With DFT (r2SCAN), we obtain for Mn6Co5Ga (Cmmm) (remark: metallic, and in good metals electrons carry most of the heat) a bulk-to-shear modulus ratio of 1.52, a vl of 6.04 km s⁻¹, a transverse elastic wave velocity vt of 3.57 km s⁻¹, an average sound speed v_avg of 3.96 km s⁻¹, a ΘD of 511 K and a minimum phonon thermal conductivity of 1.4 W/m-K. Calculations on L12 Ni₃Ge with DFT (r2SCAN) yield a Ni–Ge nearest-neighbor distance of 2.50 Å and a smallest nickel–nickel separation d_min of 2.50 Å. Calculations on Zr3NiPt2ZnGa2 (Amm2) with DFT (r2SCAN) yield an imaginary part of the interband dielectric function at 3 eV of 16 and an imaginary part of the interband dielectric function at 5 eV of 11. With DFT (r2SCAN), we obtain for Sr₂Pd₃AgZn₄ (P4̄m2) a Pd–Zn nearest-neighbor distance of 2.53 Å, an Ag–Zn nearest-neighbor distance of 2.59 Å and a Sr–Zn nearest-neighbor distance of 3.37 Å. With DFT (r2SCAN), we obtain for Y₄RhCu₃ (Pmm2) a L* (CIELAB colour) of 78, an a* (CIELAB colour) of 2, a b* of 5 and a CIE 1976 a,b chroma of 6. Calculations on CrTiSnO₆ (P4₂nm) with r²SCAN+U yield a saturation magnetic polarisation Js of 0.24 T. Calculations on In₃GeO₆ (Cmc2₁) with DFT (r2SCAN) yield a K0 of 143 GPa. With DFT (r2SCAN), we obtain for Ba₂InO₄ (I4/mmm) a volume-normalised absorption cross-section of a small spherical particle in water over 400–700 nm of 11 μm²/μm³ and a volume-normalised absorption cross-section of a small spherical particle in water over 700–1350 nm of 18 μm²/μm³. Calculations on Rb₂TlAlSb₂ (Ibam) with r²SCAN+rVV10 yield a calculated min. direct gap (incl. SOC) of 0.63 eV. Calculations on BaSnRuO₆ (P3̄1c) with r²SCAN shifted to the HSE06 gap yield a n(E ⊥ c) at 589 nm of 2.57 and a n (E ∥ c, λ = 589 nm) of 2.32. Calculations on C₁₂H₁₂ErNaO₁₂ (C222₁) with r²SCAN+rVV10 (remark: 4f levels left out) yield an energy above the convex hull of 131 meV atom⁻¹ and a density of 2.38 g/cm^3. Calculations on Y₂PdSn₃ (Cm) with DFT (r2SCAN) yield a K0 of 78 GPa. With r²SCAN + spin-orbit coupling, we obtain for Cs₂HPO₄·2H₂O (P2₁/c) a magnitude of the valence-band spin splitting of 0.00 meV, a linear-in-k valence-band spin-splitting parameter of 0.00 eV Å, a conduction band spin-splitting energy of 0.00 meV and a spin-splitting coefficient α for conduction electrons of 0.00 eV Å. With DFT (r2SCAN), we obtain for LaHf₂N₃ (P3̄m1) a 2p orbital population per N atom (occupied states) of 4.1 and a centre of gravity of the occupied N 2p states with respect to the Fermi energy of -4.67 eV. Calculations on Rb₂K₂ZnAs₂ (R3̄m) with r²SCAN+rVV10 yield an average Rb Bader charge of 0.72 e, an average K Bader charge of 0.76 e, an average Zn Bader charge of 0.04 e and an average As Bader charge of -1.50 e. Calculations on Ca₃Ga₄O₉ (Cmm2) with r²SCAN shifted to the HSE06 gap yield an a-axis refractive index at 589 nm of 1.78, a refractive index at 589 nm for light polarized along b of 1.79 and a n (E ∥ c, λ = 589 nm) of 1.82.